Calculated properties

Within harmonic transition-state theory on r2SCAN+rVV10//rev-vdW-DF2, Hf(HF)(NH)F(ads) → Hf(NH)F(ads) + HF(ads) on mixed-terminated (Hf/N) HfN(100) (remark: the same calculation in rev-vdW-DF2 missed its lab check on barriers; freeing the products takes more than this barrier; a reactant or product has no intact minimum) is found to have a lg(k_fwd/s⁻¹) at 200 °C of 8.8, a lg(k_fwd/s⁻¹) at 300 °C of 9.5 and a lg(k_fwd/s⁻¹) at 400 °C of 10.0.
Within PBE0-D3(BJ) on r2SCAN+rVV10 geometries, the reaction Si-N + HCl → Si-Cl + H-N of one molecule with one Si-N bond in amorphous phase of Hf2Si2O5N2 (one representative bond, length 1.7 Å, reacting Si center with 2 O and 2 N neighbors, departing N with 3 Si at 122° and 123° relative to the bond) (remark: the same calculation in r2SCAN+rVV10 missed its lab check on reaction energies; a learned potential made the glass; other bonds change too; the search is unsure in glasses with a metal; the molecule splits at another bond first) is found to have a reaction energy relative to the gas-phase molecule and the pristine glass (negative = exothermic) of 2.75 eV.
Within r2SCAN+rVV10, initially unpassivated 4H-SiC(11-20) with 11.2 nm⁻² adsorbed F (in-plane supercell area: 1.07 nm2) (remark: a rebuilt layer, which a real surface needn't reach; this method missed its lab check on level shifts) is found to have a shift of the vacuum level from the unmodified surface, relative to the potential deep in the slab of 1.37 eV.
Within r2SCAN, an O atom (bonded to 3 In and 1 Zn; 3.75 Å from the defect) at interstitial H (charge -1; as H on metal; nearest metals In at 1.8 Å, Zn at 2.1 Å, Ga at 2.7 Å, Zn at 3.1 Å and Ga at 3.5 Å) in amorphous In-Ga-Zn-O (In:Ga:Zn = 3:2:1) (remark: such values missed their lab check; a learned potential made the glass; usually not the lowest form at this charge) is found to have a ¹⁷O C_Q of 2.44 MHz and an electric field gradient asymmetry parameter of 0.28.
Within HSE06 ΔSCF on r2SCAN+rVV10 geometries, a Si atom (in H8NSi3; bonded to 2 H and N, and to O of the surface; Si-N 1.76 Å, Si-surface O 1.69 Å) of reacted trisilylamine (split into H8NSi3 (on O and Zn) and H (on Zn)) on hydroxylated wurtzite ZnO(0001), with 5.6 bridging OH per nm² (coverage 0.92 per nm²) (remark: its lab check passed, but had no case like this; the slab has an unscreened polarization field; the slab's own field lowers the top's lines by roughly 0.2 eV against the substrate's; other products may be lower) is found to have a Si 2p3/2 binding energy (referenced to the vacuum level of the adsorbate-free surface, calibrated to one measured line) of 105.01 eV.
One impact of a neutral 25 eV Kr atom on (2×1) O overlayer of 0.5 ML coverage on Mo(110), O in threefold hollows (incident along the normal, on a line that passes 0.97 Å from Mo 0.1 Å below the top and 1.70 Å from Mo at the top, slab at 0 K, depths below the host's highest atom, negative above it) was studied in r2SCAN molecular dynamics (remark: one trajectory, not a mean), where its kinetic energy (KE) of the bombarding particle after 54.9 fs equals 1.76 eV, its kinetic energy (KE) of the bombarding particle after 87.9 fs equals 1.76 eV, its kinetic energy (KE) of the bombarding particle after 114.9 fs equals 2.42 eV, its kinetic energy (KE) of the bombarding particle after 141.9 fs equals 2.68 eV, its kinetic energy (KE) of the bombarding particle after 189.9 fs equals 2.73 eV and its kinetic energy (KE) of the bombarding particle after 213.9 fs equals 2.71 eV.
Within HSE06, the magnesium–yttrium complex (Mg_Hf–Y_Hf) in baddeleyite-type HfO2 (ground-state configuration in each charge state) (remark: the supercell may bias an open shell's anisotropy; not checked against measurements) is found to have a hydrostatic strain-induced shift in formation energy for charge state q = 0 at ΔV/V = -1.5% of 133 meV, a hydrostatic strain-induced shift in formation energy for charge state q = 0 at ΔV/V = +1.5% of -119 meV, a strain-induced shift in formation energy under -2% in-plane biaxial strain on (001), charge state q = 0 of 174 meV, a strain-induced shift in formation energy under +2% in-plane biaxial strain on (001), charge state q = 0 of -264 meV, a ΔE_f (q = 0) at -1% strain under uniaxial stress along [100] of 72 meV and a ΔE_f (q = 0) at +1% strain under uniaxial stress along [100] of -73 meV.
Within PBEsol on HSE06 geometries, an O vacancy with added H (charge +3; 0.6 Å into the amorphous InGaZnO4 from the interface; nearest its centre are H at 0.0 Å, O at 1.0 Å and O at 2.0 Å) in a stack of amorphous SiO2 on amorphous InGaZnO4 (model 2) (remark: atoms' shifts narrowly missed their lab check; one small model of the interface; includes a wider rearrangement of the stack; atoms move off their sites; the passivant doesn't stay bonded at the defect) is found to have a defect-induced Zn 2p core-level binding-energy shift without final-state effects, for an individual atom 3.3 Å from the defect centre of 0.49 eV, a defect-induced O 1s core-level binding-energy shift without final-state effects, for an individual atom 3.4 Å from the defect centre of 0.61 eV, a defect-induced O 1s core-level binding-energy shift without final-state effects, for an individual atom 3.5 Å from the defect centre of 1.26 eV and a defect-induced Si 2p core-level binding-energy shift without final-state effects, for an individual atom 3.5 Å from the defect centre of 1.29 eV.
Within ωB97M-V/SMD//B3LYP-D4 with 12 explicit outer waters and a learned potential's vibrations, the aqueous conversion of [Co(C4H13N3)(H2O)3]²⁺ (octahedral, quartet, ligand bound by 3 amine N) to [Co(C4H13N3)(H2O)3]²⁺ (octahedral, doublet, ligand bound by 3 amine N) (ligand, in any protonation state: diethylenetriamine) (remark: not checked against measurements; unsure by about 10 kJ/mol) is found to have a standard Gibbs energy change at 25 °C of 35.0 kJ mol⁻¹.
The reaction SiHMe3 → SiMe3* + H* (dissociative adsorption) on clean Al(111) (1.10 nm² simulation cell) was studied in rev-vdW-DF2//r2SCAN+rVV10 (remark: r2SCAN+rVV10 missed its lab check on barriers), where its E_a from the adsorbed state equals 0.77 eV, its transition state energy with respect to the isolated reactants equals 0.37 eV, its reverse barrier height E_b,rev equals 0.34 eV and its overall reaction barrier, maximum energy rise from any state to a subsequent state equals 0.77 eV.
Within ωB97M-V with measured sublimation enthalpies, the reaction Ir(C2H4)2(acac)(g) → Ir(s) + C2H4(g) + 5/2 C2H2(g) + 2 CO(g) + 3 H2(g) (acac: acetylacetonate) (remark: this method missed its lab check) is found to have a reaction enthalpy at 298 K of 6.96 eV.
Within r2SCAN, the lanthanum–vacancy complex (La_Zr–Vac_O) in ordered Hf0.5Zr0.5O2 [#7] (O site, 1 Hf + 2 Zr neighbours at a mean 2.11 Å, net moment 0 μB at charge -1 and 1 μB at charge -2) (remark: one charge is never the lowest (negative U)) is found to have a mass-weighted structural difference ΔQ = (Σ m_i ΔR_i²)^½ between charge states -1 and -2 of 2.12 amu^½ Å and a maximum ionic displacement between the -1 and -2 charge states of 0.12 Å.
a V_O–N complex near the o-Hf0.5Zr0.5O2(100)/a-Al2O3 interface (in the amorphous Al2O3, 0.0 Å away from interface 1) was studied in HSE06 (remark: one site in one model; this method missed its lab check), where its one third of the trace of the 14N hyperfine tensor A, atom with the most spin, charge state +2 equals 19.1 MHz.
Within harmonic transition-state theory on optB88-vdW//rev-vdW-DF2, the reaction Ru(C2H5)Cp(CO)2* → Ru(CH3CH)Cp(CO)2* + H* on Ru(10-11) (remark: the same calculation in rev-vdW-DF2 missed its lab check on barriers; an adsorbate's ring lies on the surface, and has nearly left its metal; the barrier may be far too high, as the path may not begin at the reactant's lowest pose) is found to have a lg(k_rev/s⁻¹) at 300 °C, site-normalised, unit coverages of -3.6.
Within HSE06-D3(BJ)//r2SCAN+rVV10, the etch reaction MnCl2(s) + PF3(g) → MnCl2(PF3)(g) of bulk solid MnCl2 [R-3m] (remark: only r2SCAN+rVV10 has a lab check's verdict) is found to have an overall energy of reaction per atom etched of 2.10 eV.
An F atom (bonded to Si of the surface; F-surface Si 1.61 Å) of reacted ClF3 (split into Cl (on Ge) and 3 × F (on Si)) on clean p(2×2)-reconstructed Si0.5Ge0.5(100) surface with asymmetric dimers (surface coverage 0.82 nm⁻²) was studied in PBEsol ΔSCF on r2SCAN+rVV10 geometries (remark: not checked against measurements; one random arrangement of the alloy; other products may be lower), where its F 1s BE shift from the 3-atom average of F bonded to Cl in gas-phase ClF3 equals -3.34 eV.